Simulation summary

revPBE predicts that Ni2AlFe (space group P4/mmm, No. 123) (+3% strain applied along the [001] axis) has a calculated E_gap of 0.0 eV.
DFT (PBEsol) gives ordered PbHf0.5Ti0.5O3 (space group P4mm, No. 99) a ΘD (elastic) of 337.5 K.
MACE-MPA-0 (machine-learned potential) gives CuBSi (space group P63/mmc) a V/N of 12 Å³ per atom.
PBEsol+SOC gives a sheet of Zn2NBr (-1% biaxial strain in its plane) (remark: doubtful) an ionization energy of 4.2 eV.
DFT (PBE) gives ordered Hf0.5Zr0.5S2 (space group P-4m2, No. 115) a crystal density of 5.338 g/cm3, a mean nearest-neighbor separation of 2.541 Å, a unit cell dimension a of 4.395 Å, a lattice parameter c of 6.408 Å and a ⟨d⟩ from the S site to its 2 NNs of 2.541 Å.
MACE-MPA-0 (machine-learned potential) gives Y3Sc2AlN6 (space group P3m1, No. 156) ((0001)-plane biaxial strain: -3%, cell clamped out of plane) an E(ε) − E(0) of 34.29 meV atom⁻¹ and an average in-plane normal stress (+ tensile, − compressive) of -15.28 GPa.
hybrid DFT (HSE06) predicts that Na2AgBi3S6 (space group C2/m, No. 12) (remark: doubtful: the step to a band edge, which was taken from another method's bands, may not hold here) has a calculated E_gap of 1.6 eV.
DFT (r2SCAN) gives NbVGa6 (space group C2/m, No. 12) an electronic DOS in a window of about ±0.2 eV centered on the Fermi energy of 0.161 states/eV per atom.
PET-OMat-S (machine-learned potential) predicts that LaPrZn6Si4 (space group P6/mmm, No. 191) (biaxially strained by -1.2% in the (0001) plane) has an E(ε) − E(0) of 2.105 meV atom⁻¹ and an average in-plane normal stress (+ tensile, − compressive) of -1.506 GPa.
DFT (r2SCAN) gives ordered RuGe0.75Si0.25 (space group R3, No. 146) a calculated Eg (direct) of 0.297 eV.
DFT (PBE) gives MgZn5Se6 (space group R3, No. 146) an orientationally averaged effective hole mass (harmonic average) of 0.303 m_0.
DFT (PBEsol) gives CdSnGe2O7 (space group C2, No. 5) (-1% strain applied along the [100] axis) an average electron effective mass of 0.24 m_0.